Calculated properties

[r²SCAN on r²SCAN+rVV10 geometries] vacuum-separated ZrO2 (001) slab containing 6 cation planes and constructed from the tetragonal structure (space group P42/nmc), 2 adsorbed HF per face per 26 Å² surface unit cell, indices based on a 3.6 × 3.6 × 5.2 Å unit cell (remark: not checked against measurements; the bare film is only metastable; it may have no barrier to the lower form; only metastable): reaction energy per HF taken up by the bare film (negative if exothermic) = -1.617 eV
[r²SCAN] non-crystalline In–Ga–Zn oxide with [In]:[Ga]:[Zn] = 3:1:1, In atom (bonded to 6 O; 3.62 Å from the defect) at an O vacancy holding one H (charge -1; as H on metal; the missing O was bonded to 4 In; nearest metals In at 2.1 Å, In at 2.1 Å, In at 2.5 Å, In at 2.6 Å and In at 2.8 Å) (remark: such values missed their lab check, which had only other elements; a learned potential made the glass; it may ionize in a larger cell; metals trap two of the electrons, and in HSE06 such forms are almost never as stable as charge +1): ¹¹⁵In quadrupolar coupling constant C_Q = -143 MHz, EFG tensor asymmetry = 0.38
[DD-r²SCAN] bixbyite indium sesquioxide [Ia-3], Y-on-In substitution, on In bonded to 6 O at 2.19 Å on average, magnetization 1 μB per cell at charge +1 and 0 μB per cell at charge 0 (remark: from an extrapolated curve; such barriers missed their lab check, and real ones can be far lower): Marcus-theory energy barrier to electron capture, initial charge +1 = 0.61 eV
[r²SCAN+rVV10] bare α-Al2O3(1-102) slab, etch step Cl2(g) → Cl (on 1 Al) + Cl (on 1 O) (Cl2 breaking its Cl-Cl bond), supercell cross-section 1.22 nm² (remark: not checked against measurements; a lower path may exist): intrinsic activation barrier (referenced to the adsorbed reactants) = 0.51 eV, transition-state energy minus the sum of the isolated reactant energies = -0.28 eV, energy barrier for the reverse reaction = 0.30 eV